We ran the Bethe-Salpeter equation for an X-ray absorption spectrum (on r²SCAN's bands) on hydrogen fluoride [Cmc2₁] and found that its cross-section at the first peak of the F K edge by the Bethe-Salpeter equation is 0.97 Mb.

When Gd3Si2B2 [Immm] is calculated with r²SCAN, the volume is 17.9 Å³ per atom.